At the HISS level, S on O's site in α-quartz GeO2 [P3121] (net spin 0 μB at charge +2 and 1 μB at charge +1, in a metastable form at charge +1) (remark: it has rearranged away from the named sites; the same atoms are lower as another defect) shows a configuration coordinate displacement ΔQ for the +2/+1 transition of 8.43 amu^½ Å and a max. atomic displacement, +2/+1 of 0.48 Å. At the r2SCAN meta-GGA level, Sn on W's site in amorphous W39Si23N38 (mean over sites) (remark: not checked against measurements; a learned potential made the glass; some hops end in hardly any well; only 1 site gave a value; sites were chosen for an easy hop of the host's atom) shows a vacancy-hop activation energy relative to W self-diffusion (migration barrier difference minus binding energy) of -0.15 eV. According to LAK ΔSCF on r2SCAN geometries, an O atom (neighbours Ga at 1.85 Å (which has 5 O), Zn at 1.89 Å (4 O), Ga at 1.90 Å (5 O); 3.61 Å from the defect) at interstitial H (charge -1; as H on metal; nearest metals Zn at 1.7 Å, Ga at 1.7 Å, Zn at 2.7 Å, Zn at 3.0 Å and Zn at 3.1 Å) in amorphous gallium-zinc oxide (1:2 Ga:Zn) (remark: not checked against measurements; a learned potential made the glass; usually not the lowest form at this charge; without the cell's charged background, about 0.2 eV higher per unit of positive charge) has an O 1s binding energy relative to the average for oxygen in the defect-free film of -0.24 eV. At the HSE06 hybrid DFT level, Mn on Ga's site in luzonite Ga3AlAs4 [P-43m] (an ordered alloy, with the pure elements as reservoirs) (remark: not converged with the cell's size; a hybrid suits this metal reservoir poorly; not checked against measurements) shows an E_f(q = 0, E_F = E_VBM) of 0.81 eV. At the RPBE level, interstitial O at the (11-21)[1-100] symmetric tilt grain boundary in hcp Ti (GB doped with 1 O per 0.25 nm², tension along z (GB normal) at 0 K, ε_xx = ε_yy = 0, 36-site bicrystal, min. width 5.1 Å, inter-GB distance 13 Å, ε_zz referred to the undoped bicrystal length, σ_zz > 0 for tension) (remark: a lower structure of the boundary may exist; the cell's two boundaries interact; the boundary hardly binds this guest, so it's unlikely to reach this coverage) shows a σ_n at ε = 0% of -1.1 GPa, a σ_n at ε = 3% of 3.7 GPa, a σ_n at ε = 6% of 7.5 GPa, a σ_n at ε = 9% of 10.1 GPa, a σ_n at ε = 12% of 12.4 GPa and a σ_n at ε = 15% of 13.9 GPa. According to r2SCAN on r2SCAN+rVV10 geometries, one H2O molecule in GeS2 glass (at the bottleneck in one periodic cell, closest contact 2.76 Å between H of the gas and S of the glass, opening centred 2.97 Å from the nearest atom of the undisturbed structure) (remark: not checked against measurements; a learned potential made the glass; what the saddle joins is unconfirmed; the top is approximate, as no saddle converged) has a percolation barrier for permeation through the glass, measured from the free gas of 0.01 eV and a migration barrier from the lowest-energy site to the highest saddle point on the most favorable path through the glass of 0.48 eV. At the r2SCAN with a full core hole level, the mean spectrum of 8 random O atoms in amorphous indium-gallium oxide (3:1 In:Ga) (no defects, quench #6, broadening = 1 eV, energy calibrated to expt. ZnO peak) (remark: not checked against measurements; a learned potential made the glass) shows an O K-edge absorption cross section at the 1st of 2 peaks of 0.92 Mb and an O K-edge absorption cross section at the 2nd of 2 peaks of 0.73 Mb. According to HSE06 hybrid DFT, interstitial silicon near the interface of SiO2 on Si3N4 (d = 6.6 Å from interface 2 into the a-Si3N4, bonded to 4 N (charge +4), bonded to 1 H, 2 N and 1 Si (charge -2)) (remark: one site in one model; a metastable level; the glass itself may hold the carrier; its rebonding leaves an atom further out short of a bond; the defect moves or rebonds away from this site; not converged with the cell's size; this method missed its lab check; includes rebonding) has a vertical CTL (+3 → +2) referenced to the VBM of a-Si3N4 of 2.27 eV, an E_relax after vertical transition (+3 → +2) of 1.69 eV and a configuration coordinate displacement ΔQ for the +3/+2 transition of 13.2 amu^½ Å.